Calculated properties

amorphous In-Ga-Zn oxide (In:Ga:Zn = 2:2:1), O atom (bonded to 1 In and 2 Ga; 1.69 Å from the defect) at interstitial H (charge +1; as a hydroxyl; nearest metals Ga at 2.3 Å, Ga at 2.5 Å, Ga at 2.5 Å, In at 2.6 Å and Zn at 3.0 Å) by DFT (r2SCAN) (remark: not checked against measurements; a learned potential made the glass; without the cell's charged background, about 0.2 eV higher per unit of positive charge; with the core hole its sign may differ) => initial-state contribution to the O 1s binding energy shift from the average over O atoms in the defect-free film 0.45 eV, initial-state chemical shift of the O 1s XPS binding energy from the same atom's defect-free value 0.47 eV
HgTl in Pm-3m, No. 221, structure optimized with r2SCAN by r²SCAN + SOC + Boltzmann transport with a constant mean free path (remark: the same calculation in r2SCAN missed its lab check) => effective carrier density derived from the magnitude of the averaged Hall coefficient at 295 K 2.46 ×10²² cm⁻³, μ_Hall/ℓ (T = 295 K, MFP ℓ in nm) 2.81 cm²/(V s)
H-passivated Ge(111), reaction SiH4(g) + H* → SiH3* + H2(g) (exchange with a surface group; the molecule's Si atom gives one of its own H atoms to the leaving group, and takes the surface's) at a surface Ge atom, in-plane supercell area 1.25 nm² by RPBE//r²SCAN+rVV10 (remark: not checked against measurements) => E_a from the adsorbed state 2.26 eV, apparent activation energy (TS relative to the separated reactants) 2.37 eV, ΔE‡_rev (adsorbed products) 2.44 eV, overall barrier height, largest energy difference between any state and a later, higher one, counting desorption 2.37 eV
interstitial H in a stack of orthorhombic Hf0.5Zr0.5O2 between W(001) electrodes with 6.0 more O per nm², 8.5 Å from the electrode's outer plane at interface 2, in the orthorhombic Hf0.5Zr0.5O2, 7.5×10¹³ per cm² by LAK (remark: one site in one model) => equilibrium defect charge state at the electrode's Fermi level 1 e, Bader electrons gained by the electrode from the defect 0.39, Q_Bader(H) 0.56 e
gaseous TeBr3, name: tellurium tribromide by ωB97X-D3(BJ) => harmonic vibrational frequency of mode 1 of 6 (ascending order) 60 cm-1, harmonic vibrational frequency of mode 2 of 6 (ascending order) 76 cm-1, harmonic vibrational frequency of mode 3 of 6 (ascending order) 96 cm-1, harmonic vibrational frequency of mode 4 of 6 (ascending order) 208 cm-1, harmonic vibrational frequency of mode 5 of 6 (ascending order) 224 cm-1, harmonic vibrational frequency of mode 6 of 6 (ascending order) 286 cm-1
a-SiO2 (4.1 OH/nm²), reaction hexyne → C6H10(HO)* (in which the surface's Si-O bond parts, with what it took from the surface in brackets; hexyne = 3-hexyne), surface cell area 1.45 nm², p = 10 Pa by transition-state theory on r²SCAN+rVV10 (remark: this method missed its lab check on sticking probabilities; one patch of a glass that a learned potential made; the slab has a lower form; with estimated vibrations) => base-10 logarithm of the per-site net rate in s⁻¹ at 150 °C, assuming no competing reactions -14.9, base-10 logarithm of the per-site net rate in s⁻¹ at 250 °C, assuming no competing reactions -12.3, base-10 logarithm of the per-site net rate in s⁻¹ at 350 °C, assuming no competing reactions -10.5, base-10 logarithm of the per-site net rate in s⁻¹ at 450 °C, assuming no competing reactions -9.3
bare Cu(111), reaction Et2S → C4H9S* + H* (by C-H scission; Et2S = diethyl sulfide), 0.88 nm² cell, gas at 10 Pa by transition-state theory on rev-vdW-DF2//r²SCAN+rVV10 (remark: this method missed its lab check on sticking probabilities) => activation energy for reaction out of the adsorbed state from the Arrhenius equation at 250 °C 1.27 eV, log10 of the rate constant from the adsorbed state in s⁻¹ at 250 °C 0.6, log10(k_−1/s⁻¹) for the reverse step at 250 °C 6.6, lg of the reactive collision probability at the surface at 250 °C -7.7
gas-phase dissociative ionization e⁻ + AsH2(NHtBu) → AsH(NHtBu)⁺ + H + 2 e⁻ by PBE0-D3(BJ)//ωB97X-D3(BJ) (remark: not checked against measurements) => thermochemical threshold at 0 K 9.49 eV
CoSi in P213, No. 198, hydrogen atoms inserted at random interstitial positions, 6.2 defects per 100 lattice sites by LDA on PBEsol geometries => density of states at the Fermi level 0.25 states/(eV atom)
gaseous RhCp(CO)2, name: dicarbonyl(cyclopentadienyl)rhodium by ωB97M-V//ωB97X-D3(BJ) => ΔE for cation relaxation from the neutral equilibrium structure -0.34 eV
adsorbed Ta(NH3)Cl2 on ε-TaN(10-11) (N termination) by rev-vdW-DF2 (remark: this method missed its lab check) => formation energy relative to Ta(s), HCl(g), NH3(g) and H2(g) -4.83 eV
atomic H overlayer on the Al-Ru co-terminated (110) face of RuAl, slab cell with a surface area of 1.01 nm² by harmonic free energies on RPBE//rev-vdW-DF2 (remark: not checked against measurements; rough, and ignores reactions) => equilibrium surface density of the adlayer, 200 °C, 10 Pa H2 7.9 per nm², equilibrium surface density of the adlayer, 300 °C, 10 Pa H2 0.0 per nm², equilibrium surface density of the adlayer, 400 °C, 10 Pa H2 0.0 per nm²
WF2* → WF* + F* on W(110) by harmonic transition-state theory on rev-vdW-DF2 (remark: this method missed its lab check on barriers) => lg(k_fwd/s⁻¹) at 200 °C 5.8, lg(k_fwd/s⁻¹) at 300 °C 7.2, lg(k_fwd/s⁻¹) at 400 °C 8.1, 300 °C reverse rate constant per site at unit coverages, log10(k/s⁻¹) 8.3
beta-N4Si3, Si-on-N antisite defect, N site, CN = 3 (Si), d_avg = 1.74 Å, M = 1 μB (q = 0), 0 μB (q = -1), metastable at q = 0 by DD-r²SCAN (remark: one charge is never the lowest (negative U); such barriers missed their lab check, and real ones can be far lower) => Marcus-theory energy barrier to electron capture, initial charge 0 1.61 eV, E_b (Marcus), hole capture, q = -1 0.99 eV
Si0.5Ge0.5(100)-(2×1), with one H on each dimer atom, O atom (bonded to 2 Si of the surface) of reacted MoO2Cl2 (split into Cl2HMoO (with H from the slab, on Ge) and O (on Si)), coverage 0.82 per nm² by HSE06 ΔSCF on r²SCAN+rVV10 geometries (remark: not checked against measurements; one random arrangement of the alloy; other products may be lower) => O 1s binding energy shift relative to O bonded to Mo in gas-phase MoO2Cl2 -2.79 eV
N_O defect in a-Ga-Zn-O (Ga/Zn = 2/1), O site originally coordinated by two Ga (1.85, 1.92 Å) and two Zn (2.20, 2.24 Å), Fermi level at the CBM, relative to ½N2 and ½O2 by DFT (r2SCAN) (remark: a learned potential made the glass; not checked against measurements, and a related check on crystals missed; one site in one model; may include the glass's own relaxation) => ΔE_f (charge +1) 6.18 eV, ΔE_f (charge -1) 3.72 eV